Relaxed structures from a DFT study of the etch step (*Ge)(*GeH)2GeH + I(g) → (*Ge)(*GeH)2Ge• + HI(g) (I• taking H) on Ge(110), with one H on each top Ge atom

They can include metastable forms, forms that only their symmetry keeps from distorting, and reference structures, such as a clean host or a free molecule. Many lattices were held, and may come from another functional. Learned potentials proposed many of the starting structures, and made any amorphous part.

A slab (60 Ge, 24 H and 1 I atoms, net moment 1 μB), relaxed in r2SCAN+rVV10 with the first 24 atoms held:
85
Lattice="11.9997 0 0 0 11.3135 0 0 0 27.5" pbc="T T F"
H 2 0.518 6
H 6 0.518 6
H 10 0.518 6
H 0 3.724 6
H 4 3.724 6
H 8 3.724 6
H 2 6.175 6
H 6 6.175 6
H 10 6.175 6
H 0 9.381 6
H 4 9.381 6
H 8 9.381 6
Ge 2 1.414 7.253
Ge 6 1.414 7.253
Ge 10 1.414 7.253
Ge 0 2.828 7.253
Ge 4 2.828 7.253
Ge 8 2.828 7.253
Ge 2 7.071 7.253
Ge 6 7.071 7.253
Ge 10 7.071 7.253
Ge 0 8.485 7.253
Ge 4 8.485 7.253
Ge 8 8.485 7.253
Ge 2.001 0.002 9.238
Ge 9.998 0.002 9.238
Ge -0.001 4.243 9.236
Ge 4 4.247 9.233
Ge 7.998 4.246 9.234
Ge 1.998 5.657 9.237
Ge 5.999 5.659 9.241
Ge 10 5.658 9.24
Ge -0.001 9.904 9.234
Ge 3.998 9.9 9.235
Ge 8.001 9.899 9.237
Ge 5.999 11.309 9.236
Ge 1.997 1.411 11.237
Ge 5.997 1.417 11.228
Ge 10 1.412 11.236
Ge -0.001 2.829 11.231
Ge 3.996 2.829 11.229
Ge 7.999 2.829 11.23
Ge 1.996 7.07 11.231
Ge 5.998 7.071 11.238
Ge 9.998 7.067 11.237
Ge 3.996 8.486 11.23
Ge 7.999 8.487 11.233
Ge 11.996 8.492 11.232
Ge 1.999 0.002 13.237
Ge 9.997 0.004 13.236
Ge 7.995 4.248 13.22
Ge 11.998 4.234 13.232
Ge 4.001 4.252 13.217
Ge 1.991 5.659 13.231
Ge 5.999 5.669 13.247
Ge 10.004 5.655 13.236
Ge 3.99 9.889 13.235
Ge 8.004 9.891 13.237
Ge 11.997 9.898 13.236
Ge 5.996 11.296 13.228
Ge 1.997 1.427 15.22
Ge 10.001 1.426 15.22
Ge 5.996 1.469 15.156
Ge -0.001 2.817 15.218
Ge 3.986 2.827 15.212
Ge 8.01 2.823 15.214
Ge 1.998 7.082 15.21
Ge 5.998 7.095 15.229
Ge 9.997 7.08 15.215
Ge 3.992 8.474 15.221
Ge 8.005 8.475 15.222
Ge 11.996 8.466 15.212
H 2.009 0.526 16.478
H 9.99 0.525 16.477
H -0.001 3.726 16.471
H 4.012 3.73 16.468
H 7.985 3.727 16.469
H 1.993 6.171 16.462
H 5.999 6.179 16.477
H 10.002 6.171 16.469
H 3.975 9.391 16.465
H 8.02 9.391 16.466
H 11.997 9.372 16.468
H 5.995 0.548 16.622
I 5.991 11.114 18.377

A slab (60 Ge, 24 H and 1 I atoms, net moment 1 μB), relaxed in r2SCAN+rVV10 with the first 24 atoms held:
85
Lattice="11.9997 0 0 0 11.3135 0 0 0 27.5" pbc="T T F"
H 2 0.518 6
H 6 0.518 6
H 10 0.518 6
H 0 3.724 6
H 4 3.724 6
H 8 3.724 6
H 2 6.175 6
H 6 6.175 6
H 10 6.175 6
H 0 9.381 6
H 4 9.381 6
H 8 9.381 6
Ge 2 1.414 7.253
Ge 6 1.414 7.253
Ge 10 1.414 7.253
Ge 0 2.828 7.253
Ge 4 2.828 7.253
Ge 8 2.828 7.253
Ge 2 7.071 7.253
Ge 6 7.071 7.253
Ge 10 7.071 7.253
Ge 0 8.485 7.253
Ge 4 8.485 7.253
Ge 8 8.485 7.253
Ge 2.001 0.001 9.238
Ge 6.001 0.002 9.239
Ge 3.999 4.242 9.24
Ge 8 4.244 9.236
Ge 11.997 4.245 9.235
Ge 2 5.656 9.238
Ge 5.998 5.655 9.238
Ge 9.998 5.659 9.238
Ge 0.003 9.899 9.237
Ge 4.001 9.902 9.236
Ge 7.999 9.9 9.236
Ge 10.001 11.312 9.237
Ge 1.999 1.409 11.235
Ge 5.998 1.41 11.237
Ge 9.999 1.406 11.235
Ge 3.998 2.828 11.237
Ge 7.999 2.828 11.231
Ge 11.998 2.828 11.227
Ge 2 7.066 11.238
Ge 6.001 7.063 11.24
Ge 9.998 7.069 11.233
Ge -0.001 8.485 11.234
Ge 4.002 8.479 11.229
Ge 7.999 8.488 11.234
Ge 1.992 0.004 13.237
Ge 6.001 0.005 13.239
Ge 8.003 4.232 13.236
Ge 11.991 4.235 13.229
Ge 2 5.644 13.228
Ge 5.995 5.642 13.232
Ge 9.997 5.657 13.23
Ge 0 9.893 13.235
Ge 3.998 9.908 13.233
Ge 7.996 9.896 13.235
Ge 9.999 11.31 13.235
Ge 3.997 4.224 13.251
Ge 1.987 1.417 15.225
Ge 5.999 1.417 15.226
Ge 9.996 1.425 15.213
Ge 3.994 2.793 15.232
Ge 7.994 2.806 15.214
Ge 11.995 2.811 15.206
Ge 1.985 7.072 15.215
Ge 6.007 7.073 15.22
Ge 9.998 7.081 15.211
Ge 3.996 8.432 15.172
Ge 7.999 8.47 15.216
Ge 11.995 8.471 15.217
H 1.97 0.5 16.469
H 6.012 0.501 16.462
H 10 0.517 16.466
H 3.997 3.71 16.479
H 7.999 3.717 16.465
H 11.989 3.723 16.458
H 2.001 6.167 16.469
H 5.993 6.168 16.475
H 9.996 6.171 16.464
H 0.003 9.37 16.476
H 7.996 9.37 16.474
H 3.968 9.341 16.666
I 3.916 10.057 18.42

A slab (60 Ge, 24 H and 1 I atoms, net moment 1 μB), relaxed in r2SCAN+rVV10 with the first 24 atoms held:
85
Lattice="11.9997 0 0 0 11.3135 0 0 0 27.5" pbc="T T F"
H 2 0.518 6
H 6 0.518 6
H 10 0.518 6
H 0 3.724 6
H 4 3.724 6
H 8 3.724 6
H 2 6.175 6
H 6 6.175 6
H 10 6.175 6
H 0 9.381 6
H 4 9.381 6
H 8 9.381 6
Ge 2 1.414 7.253
Ge 6 1.414 7.253
Ge 10 1.414 7.253
Ge 0 2.828 7.253
Ge 4 2.828 7.253
Ge 8 2.828 7.253
Ge 2 7.071 7.253
Ge 6 7.071 7.253
Ge 10 7.071 7.253
Ge 0 8.485 7.253
Ge 4 8.485 7.253
Ge 8 8.485 7.253
Ge 2.001 0.001 9.24
Ge 10.001 0.002 9.239
Ge 0.001 4.243 9.237
Ge 4.001 4.248 9.233
Ge 8.001 4.248 9.233
Ge 1.999 5.66 9.241
Ge 6.001 5.66 9.241
Ge 10.003 5.659 9.241
Ge 0.001 9.901 9.238
Ge 3.998 9.897 9.239
Ge 8.003 9.902 9.233
Ge 5.999 11.308 9.235
Ge 2 1.41 11.238
Ge 6 1.415 11.228
Ge 10.003 1.41 11.238
Ge 0.001 2.829 11.234
Ge 4 2.83 11.229
Ge 8.002 2.828 11.228
Ge 2.001 7.065 11.242
Ge 6.004 7.073 11.236
Ge 10.005 7.068 11.239
Ge 0.004 8.49 11.238
Ge 4 8.486 11.237
Ge 8.006 8.488 11.229
Ge 2.004 0.001 13.239
Ge 10.003 0 13.238
Ge 4.003 4.248 13.221
Ge 7.997 4.248 13.218
Ge 11.997 4.231 13.238
Ge 1.993 5.652 13.242
Ge 6 5.669 13.243
Ge 10.005 5.655 13.24
Ge 0.005 9.893 13.245
Ge 3.997 9.887 13.243
Ge 8.01 9.888 13.235
Ge 6.002 11.297 13.231
Ge 1.998 1.425 15.222
Ge 9.999 1.418 15.223
Ge 5.998 1.475 15.153
Ge 3.985 2.828 15.216
Ge 8.014 2.825 15.213
Ge 11.996 2.81 15.223
Ge 2.003 7.072 15.224
Ge 6.002 7.093 15.226
Ge 10.001 7.075 15.222
Ge 0.004 8.459 15.222
Ge 3.994 8.47 15.231
Ge 8.008 8.472 15.221
H 2.013 0.524 16.48
H 9.984 0.517 16.481
H 4.012 3.732 16.472
H 7.989 3.729 16.468
H 11.996 3.72 16.475
H 1.999 6.162 16.476
H 6.005 6.175 16.473
H 10.001 6.165 16.475
H 0.004 9.367 16.476
H 3.984 9.387 16.475
H 8.018 9.389 16.464
H 6.012 0.563 16.624
I 6.056 11.173 18.396

A slab (60 Ge, 24 H and 1 I atoms, net moment 1 μB), relaxed in r2SCAN+rVV10 with the first 24 atoms held:
85
Lattice="11.9997 0 0 0 11.3135 0 0 0 27.5" pbc="T T F"
H 2 0.518 6
H 6 0.518 6
H 10 0.518 6
H 0 3.724 6
H 4 3.724 6
H 8 3.724 6
H 2 6.175 6
H 6 6.175 6
H 10 6.175 6
H 0 9.381 6
H 4 9.381 6
H 8 9.381 6
Ge 2 1.414 7.253
Ge 6 1.414 7.253
Ge 10 1.414 7.253
Ge 0 2.828 7.253
Ge 4 2.828 7.253
Ge 8 2.828 7.253
Ge 2 7.071 7.253
Ge 6 7.071 7.253
Ge 10 7.071 7.253
Ge 0 8.485 7.253
Ge 4 8.485 7.253
Ge 8 8.485 7.253
Ge 1.999 0.002 9.239
Ge 6 0.002 9.239
Ge 9.999 -0.001 9.238
Ge 3.998 4.244 9.238
Ge 8 4.245 9.236
Ge 11.996 4.244 9.236
Ge 1.998 5.656 9.237
Ge 5.998 5.656 9.237
Ge 9.998 5.658 9.238
Ge 0.001 9.901 9.236
Ge 3.999 9.902 9.235
Ge 7.998 9.9 9.236
Ge 1.997 1.41 11.237
Ge 5.999 1.412 11.236
Ge 9.996 1.407 11.237
Ge 3.998 2.829 11.235
Ge 7.998 2.83 11.231
Ge 11.996 2.827 11.229
Ge 1.995 7.062 11.239
Ge 5.998 7.063 11.239
Ge 9.998 7.066 11.235
Ge 3.996 8.476 11.226
Ge 7.997 8.484 11.232
Ge 11.997 8.486 11.231
Ge 1.994 0.004 13.239
Ge 6.005 0 13.234
Ge 8.006 4.233 13.238
Ge 11.991 4.23 13.234
Ge 1.998 5.64 13.231
Ge 5.998 5.642 13.23
Ge 10.001 5.657 13.235
Ge 0.001 9.893 13.233
Ge 3.998 9.908 13.224
Ge 7.998 9.889 13.234
Ge 9.998 11.307 13.234
Ge 3.999 4.224 13.25
Ge 1.994 1.414 15.228
Ge 6.003 1.409 15.221
Ge 9.999 1.418 15.215
Ge 4.002 2.788 15.228
Ge 7.996 2.8 15.212
Ge 11.998 2.804 15.213
Ge 1.996 7.072 15.216
Ge 6.019 7.071 15.216
Ge 10.009 7.084 15.217
Ge 4.007 8.429 15.159
Ge 0.008 8.475 15.219
Ge 8.009 8.469 15.219
H 1.984 0.495 16.47
H 6.014 0.495 16.46
H 10.001 0.508 16.468
H 4.006 3.699 16.479
H 8 3.708 16.467
H 11.994 3.715 16.465
H 2.018 6.171 16.473
H 5.993 6.17 16.474
H 10.008 6.174 16.47
H 0.017 9.376 16.477
H 7.996 9.37 16.477
H 3.996 9.331 16.646
I 3.966 10.006 18.425
